[r2SCAN+rVV10] otherwise H-covered AlN(0001), reaction NH2* + H* → NH3(g) (recombinative desorption) at two neighbouring top atoms (Al-NH2 and Al-H), H on three top atoms in four, 1.00 nm² cell (remark: the surface rearranged as it relaxed; charges from the smooth valence density): effective Bader charge at the TS geometry of the H atom taking part in the reaction = -0.24 e, effective Bader charge at the TS geometry of the N atom taking part in the reaction = -1.51 e
[r2SCAN+rVV10] α-cristobalite SiO2(101) with 4.9 single silanols per nm², reaction O-H* + Mn(EtCp)2 → O-Mn(EtCp)* + EtCpH (first ligand exchange), 1.63 nm² cell: Bader atomic charge Q(H) of the reacting atom in the transition-state structure = 0.45 e, Bader atomic charge Q(Mn) of the reacting atom in the transition-state structure = 1.33 e
[r2SCAN+rVV10] monoclinic ZrO₂(1̄11), hydroxylated (4.5 bridging OH per nm²), reaction O-H* + Zr(NMe2)4 → O-Zr(NMe2)3* + HNMe2 (Zr(NMe2)4 = tetrakis(dimethylamido)zirconium), lateral cell area: 1.33 nm²: Bader atomic charge of the H atom taking part in the reaction, at the transition state = 0.58 e, Bader atomic charge of the Zr atom taking part in the reaction, at the transition state = 2.48 e, Bader atomic charge of the N atom taking part in the reaction, at the transition state = -1.22 e
[r2SCAN+rVV10] TiN(111), with a full layer of O in the places of the next N, and H on one O in three, reaction O-H* + AlMe2(OiPr) → O-AlMe(OiPr)* + CH4 (AlMe2(OiPr) = isopropoxodimethylaluminium), 0.93 nm² cell: Bader atomic charge of the H atom taking part in the reaction, at the transition state = 0.47 e, Bader atomic charge of the Al atom taking part in the reaction, at the transition state = 2.49 e, Bader atomic charge of the C atom taking part in the reaction, at the transition state = -0.64 e
[r2SCAN+rVV10] β-phase Ga₂O₃(010) surface after hydroxylation, with areal densities of 5.8 nm⁻² for terminal OH and 5.8 nm⁻² for bridging OH, reaction O-H* + O-GaMe2* → (O)2GaMe* + CH4 (later ligand exchange; following O-H* + GaMe3 → O-GaMe2* + CH4; the grafted Ga is bonded to one O and one OH of the surface), 1.37 nm² slab cell: Bader atomic charge Q(H) of the reacting atom in the transition-state structure = 0.45 e, Bader atomic charge Q(Ga) of the reacting atom in the transition-state structure = 1.72 e, Bader atomic charge Q(C) of the reacting atom in the transition-state structure = -0.44 e
[r2SCAN+rVV10] H-covered (0001) surface of 4H-SiC, reaction SiCl2(g) + H* → SiHCl2* (insertion in a surface bond) at a surface Si atom, 0.98 nm² slab cell: Bader atomic charge Q(H) of the reacting atom in the transition-state structure = -0.77 e
[r2SCAN+rVV10] Cu₂O(100) model of the Cu native oxide, with 5.6 bridging OH sites per nm², reaction O-H* + AlMe2(OiPr) → O-AlMe(OiPr)* + CH4 (AlMe2(OiPr) = isopropoxodimethylaluminium), lateral cell area: 1.43 nm²: Bader atomic charge of the H atom taking part in the reaction, at the transition state = 0.47 e, Bader atomic charge of the Al atom taking part in the reaction, at the transition state = 2.48 e, Bader atomic charge of the C atom taking part in the reaction, at the transition state = -0.64 e
[r2SCAN+rVV10] amorphous TiO2 with 4.1 OH per nm², reaction [C5H5N]H* + Hf(NMe2)4 → [C5H5N]Hf(NMe2)3* + HNMe2 (Hf(NMe2)4 = tetrakis(dimethylamido)hafnium) at a full inhibitor layer of pyridine (bound by pyridine + H* → C5H6N*; 1.4 per nm²), 1.46 nm² cell (remark: one patch of a glass that a learned potential made; the reference layer relaxed to a lower form): Bader atomic charge of the H atom taking part in the reaction, at the transition state = 0.43 e, Bader atomic charge of the Hf atom taking part in the reaction, at the transition state = 2.49 e
[r2SCAN+rVV10] pristine Ru(0001), reaction [C5H6O2]H* + Hf(OtBu)4 → [C5H6O2]Hf(OtBu)3* + tBuOH (Hf(OtBu)4 = tetrakis(tert-butoxo)hafnium) at a full inhibitor layer of acetylacetone (enol) (bound by Hacac → C5H7O2* + ½ H2; 2.5 per nm²), less one molecule per cell,, lateral cell area: 1.57 nm² (remark: an unconfirmed saddle): Bader atomic charge of the H atom taking part in the reaction, at the transition state = 0.66 e, Bader atomic charge of the Hf atom taking part in the reaction, at the transition state = 2.64 e
[r2SCAN+rVV10] hydroxylated α-Al₂O₃ substrate, (0001) face, bridging OH site density 15.3 nm⁻², reaction O-H* + Ta(NMe2)5 → O-Ta(NMe2)4* + HNMe2 (first ligand exchange), 1.37 nm² slab cell: Bader atomic charge Q(H) of the reacting atom in the transition-state structure = 0.56 e, Bader atomic charge Q(Ta) of the reacting atom in the transition-state structure = 2.73 e, Bader atomic charge Q(N) of the reacting atom in the transition-state structure = -1.20 e
[r2SCAN+rVV10] pristine Mo(110), reaction PhPO3H2 → C6H6O3P* + H* (by O-H scission; PhPO3H2 = phenylphosphonic acid), lateral cell area: 1.12 nm²: Bader atomic charge of the H atom taking part in the reaction, at the transition state = 0.26 e
[r2SCAN+rVV10] β-Si₃N₄(0001) with NH₂ at 6.0 × 10¹⁴ cm⁻² and NH at 6.0 × 10¹⁴ cm⁻², reaction N-H* + SiH3(NMe2) → N-SiH3* + HNMe2 (first ligand exchange), periodic cell with a 1.50 nm² cross section (remark: charges from the smooth valence density): effective Bader charge at the TS geometry of the H atom taking part in the reaction = 0.50 e, effective Bader charge at the TS geometry of the Si atom taking part in the reaction = 2.76 e